Q: What does revTPSS give for Ag$_{3}$Cu$_{3}$Sn$_{2}$ in Pmm2, #25?
A: The DOS within ~0.2 eV of E$_{F}$ is 0.258 states/eV per atom.

Q: What does PET-OMat-S (machine-learned potential) give for AlB$_{2}$Sb$_{3}$ in I$\bar{4}$m2, #119?
A: The G$_{H}$ is 32.91 GPa, the polycrystalline Young's modulus (Hill) is 85.87 GPa, the stiffness matrix element C11 is 130.2 GPa, the stiffness matrix element C12 is 32.34 GPa, the stiffness matrix element C13 is 53.57 GPa and the stiffness matrix element C33 is 120.2 GPa.

Task: estimate the PET-OMat-S (machine-learned potential) result for PtS$_{8}$SnZr$_{2}$ in C2/m, #12 (C2/m site ordering, fraction of unlike pairs = 33%).
Answer: formation energy from the elements -0.92 eV atom⁻¹

Q: What does DFT-PBE give for tetragonal Bi2YAlO6 in No. 123?
A: The formation energy from the elements is -1.82 eV atom⁻¹.

Task: estimate the DFT (r2SCAN) result for CrN$_{6}$Zr$_{5}$ in Pmmm, #47 (constrained to the Zr$_{5}$TiN$_{6}$ lattice).
Answer: DOS within ~0.4 eV of E$_{F}$ 0.302 states/eV per atom, spin polarization P close to the Fermi level 9.69 % and largest local magnetic moment (spin contribution) 2.968 μ_B

Task: estimate the DFT (LDA) result for PbS$_{2}$Se$_{2}$Ti in P3m1, #156.
Answer: DOS within ~0.2 eV of E$_{F}$ 0.320 states/eV per atom

Q: What does PBE+D3(BJ) give for MoReSe$_{4}$ in P$\bar{6}$m2, #187 (at a pressure of 4.5 GPa)?
A: The change in cell volume is -6.432 %.

Task: estimate the DFT-PBEsol result for an ultrathin sheet of GeS (germanium monosulfide).
Answer: calculated min. direct gap 1.356 eV

Q: What does DFT (LDA) give for O$_{6}$Pb$_{2}$SnZr in P4mm, #99 (remark: doubtful: it includes the strain energy of another functional's geometry)?
A: The formation energy from the elements is -2.25 eV atom⁻¹.

Task: estimate the WC result for L12 Ir$_{3}$Pa (biaxial ε$_{∥}$ = +2.4%, (001) plane).
Answer: calculated E$_{gap}$ 0.00 eV

Q: What does AM05 give for AlB2-type lutetium diboride in P6/mmm, #191 (biaxial ε$_{∥}$ = -1%, (0001) plane)?
A: The DOS within ~0.2 eV of E$_{F}$ is 0.301 states/eV per atom and the mean magnitude of the group velocity on the Fermi surface is 6.884 10⁵ m/s.

Experiment gives CdSe (P63mc) a band gap of 1.7 eV (300 K).
Q: What does GLLB-SC give for cadmoselite (cadmium selenide)?
A: The calculated E$_{gap}$ is 1.37 eV.

In the lab, CaS (NaCl structure, Fm-3m) at ambient pressure shows a smallest direct gap of 5.34 eV (2 K, at X).
Task: estimate the GW (G0W0 from LDA) result for rock-salt calcium sulfide (at a pressure of 6 GPa).
Answer: calculated min. direct gap 4.877 eV

Q: What does revPBE+D3(BJ) give for Bi$_{4}$IO$_{4}$P in C2/m, #12 (biaxial ε$_{∥}$ = -0.75%, (001) plane) (remark: doubtful: the gap is so narrow that the bands may be inverted)?
A: The hole effective mass m$_{h}$* harmonically averaged over directions is 0.392 m_e.

Task: estimate the DFT-PBE result for MnNiP in Pnma, #62.
Answer: volume per atom 11.4 Å^3/atom

Q: What does DFT-PBE give for LiMg6InO8 in P4/mmm?
A: The electron effective mass is 0.38 m_e.